a free-standing (011) film of 8 cation layers cut from polar orthorhombic (Pca21) ZrO2, polar axis c, with 1 × (O replaced by NH) on each face per 38 Å² cell by r2SCAN on r2SCAN+rVV10 geometries (remark: not checked against measurements; includes the effect of the field from its faces' net charge; the bare film is only metastable; it may have no barrier to the lower form; only metastable) -> E_sub per O replaced by NH (referenced to the clean slab, NH3 consumed, H2O formed, negative if favored) 1.144 eV